Calculated properties

Task: estimate the r2SCAN result for a Sn-on-Y substitution in cubic yttrium oxide in Ia-3, #206 (most stable geometry for each charge state) (remark: not checked against measurements).
Answer: lowest principal value of the elastic dipole (positive if it expands the crystal) (charge +1, Fermi level at the valence band top) -8.1 eV, middle principal value of the elastic dipole (positive if it expands the crystal) (charge +1, Fermi level at the valence band top) -8.1 eV and highest principal value of the elastic dipole (positive if it expands the crystal) (charge +1, Fermi level at the valence band top) -6.0 eV

Q: What does DD-PBE0 on HSE06 geometries give for a lattice vacancy neighboring an interstitial O atom in diamond-cubic germanium (at the measured lattice, charge -1, spin 1/2, about Cs symmetry, nucleus: Ge with 4 Ge at 2.45 to 2.48 Å, 6.5 Å from the atom with the most spin) (remark: probably depends on the cell's size; sensitive to the k-mesh; the isotropic part lacks core polarization)?
A: The isotropic ⁷³Ge hyperfine coupling a is -13.0 MHz and the axial ⁷³Ge hyperfine coupling b (A∥ = a + 2b) is -0.48 MHz.

Q: What does r2SCAN on HSE06 geometries give for an interstitial C atom in β-silicon nitride (charge +3, spin 1/2, about Cs symmetry, nucleus: Si with 4 N at 1.67 to 1.89 Å and 1 C at 2.18 Å, 2.18 Å from the atom with the most spin, mean of 2 alike)?
A: The net spin on the atom (in its Voronoi cell) is 0.007 electrons.

Q: What does r2SCAN + Landauer transport give for the asymmetric 43.2° grain boundary (5 -8 4)/(-10 -2 1) (Σ35) in fcc Ir (remark: this method missed its lab check; a form of nearly equal energy has another resistance)?
A: The specific resistance is 0.639 fΩ m², the mean electron reflection probability (incident from the (5 -8 4) grain) is 55.5 %, the mean electron reflection probability (incident from the (-10 -2 1) grain) is 56.8 % and the Landauer conductance per area is 0.8785 ×10¹⁵ S/m².

Task: estimate the harmonic transition-state theory on r2SCAN+rVV10//rev-vdW-DF2 result for HCOOH* dissociation into HCO* and OH* on Ni(111) (remark: the same calculation in rev-vdW-DF2 missed its lab check on barriers).
Answer: log10 of the forward rate constant in s⁻¹ (200 °C) 7.0, log10 of the forward rate constant in s⁻¹ (300 °C) 7.8, log10 of the forward rate constant in s⁻¹ (400 °C) 8.5, log10 of the backward rate constant in s⁻¹ (300 °C, per site at unit coverages) 3.9 and log10 of the reaction probability per collision from the gas (300 °C) -1.4

Task: estimate the rev-vdW-DF2 result for the reaction Rh(C2H4)2Cp(g) + Al(CH3)3(g) + 20/17 H2(g) → RhAl(s) + 19/17 CpH(g) + 2 C2H4(g) + 41/17 CH4(g) (remark: this method missed its lab check, putting depositions too far uphill).
Answer: electronic reaction energy -3.13 eV, reaction free energy with each gas at 1 bar (200 °C) -4.38 eV, reaction free energy with each gas at 1 bar (300 °C) -4.66 eV and reaction free energy with each gas at 1 bar (400 °C) -4.93 eV

Task: estimate the RPBE//rev-vdW-DF2 result for CHCC(a) → CHC(a) + C(a), Al3Sc(111), Al/Sc termination (remark: not checked against measurements; an adsorbed atom has sunk below the surface).
Answer: reaction energy (each species adsorbed separately) 0.44 eV

Task: estimate the HSE06 on r2SCAN geometries result for a single Zn impurity atom in densified SiO2 glass (charge state q = 0, lowest-energy site per supercell, averaged over supercells) (remark: not checked against measurements; the glass is a bond-switching model).
Answer: solution energy (against a free Zn atom) 0.42 eV

Task: estimate the r2SCAN-D4//ωB97X-D3(BJ) result for the gas-phase dissociation Ta(NtBu)H3 → TaH3 + NtBu (remark: not checked against measurements).
Answer: bond dissociation energy at 0 K 6.49 eV

Task: estimate the RPBE//rev-vdW-DF2 result for (CH3)3CNH/Mo5Si3(110) (Si-terminated) (remark: the same calculation in rev-vdW-DF2 missed its lab check).
Answer: formation energy (against CH4(g), NH3(g) and H2(g)) 3.08 eV

Task: estimate the r2SCAN+rVV10 result for the reaction O-H* + HfCp2Cl2 → O-Hf(C5H5)2Cl* + HCl (HfCp2Cl2 = dichlorobis(cyclopentadienyl)hafnium) at a full inhibitor layer of acetic acid (bound by AcOH + OH* → C2H3O2* + H2O; 3.4 per nm²) on amorphous SiO2 with 4.1 OH per nm² (1.45 nm² cell) (remark: a spectator ligand has slipped on or left its metal; an unconfirmed saddle; one patch of a glass that a learned potential made; the slab has a lower form).
Answer: reacting H-Cl distance at the transition state 1.29 Å, reacting Hf-O distance at the transition state 2.11 Å, reacting O-H distance at the transition state 2.13 Å and reacting Hf-Cl distance at the transition state 3.92 Å

Task: estimate the transition-state theory on rev-vdW-DF2//r2SCAN+rVV10 result for the reaction Hf(NMe2)4 → Hf(NMe2)3* + NMe2* (Hf(NMe2)4 = tetrakis(dimethylamido)hafnium) at a full inhibitor layer of C6H6 (bound by C6H6 → C6H5* + ½ H2; 2.7 per nm²) on bare W(110) (1.48 nm² cell, gas at 10 Pa) (remark: not checked against measurements; from a constrained structure, not a true saddle; the final products' energy is unknown; the inhibitors move aside, over an unknown barrier; with estimated vibrations).
Answer: log10 of the net rate per site in s⁻¹, ignoring competing reactions (150 °C) -33.6, log10 of the net rate per site in s⁻¹, ignoring competing reactions (250 °C) -28.6 and log10 of the net rate per site in s⁻¹, ignoring competing reactions (350 °C) -25.1

Q: What does r2SCAN+rVV10 give for w-Al0.75Sc0.25N:La with La at 8.33% of cation sites (stress-free, Al32Sc12La4N48 SQS supercell, one configuration)?
A: The mean Bader charge of Al is 2.49 e, the mean Bader charge of La is 1.79 e, the mean Bader charge of Sc is 1.88 e and the mean Bader charge of N is -2.28 e.

Task: estimate the LC-ωPBE-D3(BJ)/SMD//B3LYP-D4 result for the aqueous acid etch step on an oxidized Ge nitride surface (cluster Ge(OH)3-NH2, Ge-N bond hydrolyzed with H3O⁺) (3 extra explicit H2O, [etchant] = 1 M, associative pathway) (remark: this method missed its lab check).
Answer: Gibbs energy barrier at 25 °C (largest rise from the reactants or any minimum reached first) 47.2 kJ/mol and log10 of the Eyring rate per bond in s⁻¹ (25 °C, 1 mol/L of etchant) 4.5

Task: estimate the r2SCAN result for an O atom (neighbours Ga at 1.89 Å (which has 5 O), Zn at 2.20 Å (4 O), In at 2.20 Å (6 O), In at 2.21 Å (5 O), Zn at 2.47 Å (4 O); 2.78 Å from the defect) at an O vacancy holding one H (charge +1; as H on metal; the missing O was bonded to 2 In and 2 Zn; nearest metals Zn at 1.7 Å, Zn at 2.0 Å, In at 2.1 Å, In at 3.0 Å and In at 3.5 Å) in amorphous InGaZnO4 (cooled at 270 K/ps) (remark: such values missed their lab check; a learned potential made the glass).
Answer: quadrupole coupling C_Q of ¹⁷O -1.49 MHz and field-gradient asymmetry η 0.60

Q: What does r2SCAN+rVV10//rev-vdW-DF2 give for SiCl3N(CH3)2(ads) → SiCl2N(CH3)2(ads) + Cl(ads) on Si-terminated RhSi(011) (MnP type, axes b < a < c) (remark: not checked against measurements)?
A: The reaction energy (each species adsorbed separately) is -1.70 eV.

Task: estimate the B2GP-PLYP-D3(BJ)//ωB97X-D3(BJ) result for As(CF3)⁻ formation through loss of neutral CF3 in DEA to gaseous As(CF3)2 (remark: not checked against measurements).
Answer: thermochemical threshold energy at 0 K 0.68 eV

Q: What does HISS give for the F dopant at the O site of amorphous In-Ga-O with cation ratio In:Ga = 1:2 (site: O, original neighbors: Ga 1.93 Å, Ga 1.95 Å, Ga 1.97 Å, In 2.15 Å, Fermi level: CBM, reference states: ½F2 and ½O2) (remark: a learned potential made the glass; not checked against measurements; one site in one model; may include the glass's own relaxation)?
A: The formation energy (charge +1) is -0.32 eV.

Q: What does r2SCAN give for a Ga atom (bonded to 4 O; 3.64 Å from the defect) at an O vacancy (charge 0; the missing O was bonded to 2 In, 1 Ga and 1 Zn; nearest metals In at 1.8 Å, In at 1.9 Å, Ga at 2.2 Å, Zn at 2.5 Å and Ga at 3.6 Å) in a-InGaZnO (In:Ga:Zn = 1:3:2) (remark: not checked against measurements; a learned potential made the glass; with the core hole its sign may differ)?
A: The initial-state Ga 1s binding-energy shift (relative to its element's mean in the defect-free film) is 0.15 eV and the initial-state Ga 1s binding-energy shift (relative to the same atom without the defect) is -0.03 eV.

Q: What does optB88-vdW//r2SCAN+rVV10 give for the reaction Ru(EtCp)(dmpd) → Ru(EtCp)* + dmpd* (Ru(EtCp)(dmpd) = (2,4-dimethylpentadienyl)(ethylcyclopentadienyl)ruthenium) on a-Ta2O5 (4.7 OH/nm²) (lateral cell area: 1.27 nm²) (remark: not checked against measurements; one patch of a glass that a learned potential made; the slab has a lower form)?
A: The reaction energy (from the separated reactants to the adsorbed products) is 1.12 eV.

Task: estimate the r2SCAN+rVV10//rev-vdW-DF2 result for the reaction Ti(N(CH3)2)2Cl2(g) + 3 SiH3N(CH3)2(g) → TiSi2(s) + 5 CH3NCH2(g) + SiCl2(g) + 7 H2(g) (remark: this method missed its lab check, putting depositions too far uphill).
Answer: electronic reaction energy 9.63 eV, reaction free energy with each gas at 1 bar (200 °C) 3.04 eV, reaction free energy with each gas at 1 bar (300 °C) 1.90 eV and reaction free energy with each gas at 1 bar (400 °C) 0.75 eV

Task: estimate the ωB97X-D3(BJ) result for gaseous InMe2(OAc) (name: (acetato)dimethylindium).
Answer: In-C distance (center to ligand) 2.124 Å, In-O distance (center to ligand) 2.239 Å, C-In-C angle 141 degrees, C-In-O angle 107 degrees and O-In-O angle 59 degrees

Task: estimate the r2SCAN on r2SCAN+rVV10 geometries result for a C atom (bonded to O and Co; one of 2 alike) of intact adsorbed CoCp(CO)2 on bare Si(100), with buckled dimers (p(2×2)) (coverage 0.85 per nm²) (remark: partly dissociated, with a bond stretched by over 18%; less sure, as electrons probably drifted into a level that the hole pulls down).
Answer: Bader charge of C (with the core hole, counting its charge) 0.36 e and adsorbate's gain of Bader electrons with the core hole (which overstates the charge transfer) 0.41

Q: What does ωB97M(2)//PBE0-D3(BJ) give for the gas-phase reaction GaH2Br → GaH + HBr (remark: not checked against measurements)?
A: The activation enthalpy at 298 K (one step) is 222.7 kJ/mol.

Task: estimate the r2SCAN on r2SCAN+rVV10 geometries result for an unsupported (111) nanosheet comprising 3 cationic layers of orthorhombic Pca21-Hf0.5Zr0.5O2 (polar axis along c, alternating Hf and Zr planes, 4 H2O adsorbed per 45 Å² surface cell on each side) (remark: the same calculation in r2SCAN+rVV10 missed its lab check; includes the effect of the field from its faces' net charge).
Answer: energy change from the bare film (per H2O taken up, negative if favorable) -1.155 eV

Task: estimate the HSE06 on r2SCAN+rVV10 geometries result for substitutional Zr_Hf defect at the (100) 180° domain wall of Pca2_1 HfO2 (tetragonal motif maintained across the boundary, polar layers not offset, defect with charge 0 at (0.5, 0, 0.5) in the paraelectric parent cell, 51 Å² of boundary per defect) (remark: not checked against measurements; the fixed cell favours places midway through a step).
Answer: binding energy to the wall (positive if they attract) 0.005 eV

Q: What does r2SCAN+rVV10 give for rutile-phase TiO2 doped substitutionally with 1 Al in place of Ti and interstitially with 1 H per 8 formula units (most energetically favorable configuration examined, (101) film epitaxially constrained to the RuO2 lattice, symmetry P1) (remark: not checked against measurements; for one orientation of the dopants)?
A: The share of O in the valence band edge is 0.96, the share of Ti in the conduction band edge is 0.95 and the share of O in the conduction band edge is 0.05.

Q: What does optB86b-vdW give for a parallel bilayer of GaS on H-MoTe2 sliding from AbA BccB to AbA CaaC stacking (site order bottom to top, uppercase = anion, coherently strained layers) (remark: not checked against measurements)?
A: The lattice constant is 3.555 Å, the change in the electrostatic potential step (vacuum above minus below) is 62.1 mV and the switchable 2D polarization (half the magnitude of the change in the vertical dipole per area) is 0.275 pC/m.

Task: estimate the RPBE//rev-vdW-DF2 result for C2H2* → CHC* + H* on Rh(111) precovered with 4.0 CH3C/nm² (simulation cell of 1.01 nm² in the surface plane) (remark: any barrier to entering the layer is left out).
Answer: energy of the transition state relative to the gas-phase reactant -0.74 eV

Q: What does transition-state theory on rev-vdW-DF2//r2SCAN+rVV10 give for the reaction Hf(NMe2)4 → Hf(NMe2)3* + NMe2* (Hf(NMe2)4 = tetrakis(dimethylamido)hafnium) at a full inhibitor layer of butanethiol (bound by BuSH → C4H9S* + ½ H2; 6.1 per nm²) on clean (111) facet of Cu (at a gas pressure of 10 Pa, in a 1.48 nm² simulation cell) (remark: not checked against measurements; a surface atom is drawn up, over an unknown barrier; from a constrained structure, not a true saddle; its electronic state is in doubt; with estimated vibrations)?
A: The log10 of the rate constant of the reaction from the adsorbed state in s⁻¹ (250 °C) is -27.2.

Task: estimate the PBEsol ΔSCF on r2SCAN+rVV10 geometries result for a surface O atom (bonded to 3 Ga; 1.7 Å below the surface's top heavy atom; one of 8 alike) of bare β-Ga2O3(010) (remark: its lab check passed, but had no case like this; the surface is metastable, as it has a lower form).
Answer: core-level O 1s binding energy (from the vacuum level, calibrated to one measured line) 536.27 eV and core-level O 1s binding-energy shift (relative to the substrate's own line) -0.15 eV

Q: What does ωB97M-V//ωB97X-D3(BJ) give for gaseous InF2(OH) (name: difluoro(hydroxo)indium)?
A: The O 2p share of the orbital emptied by vertical ionization is 94 % and the root-mean-square radius of the orbital emptied by vertical ionization is 1.0 Å.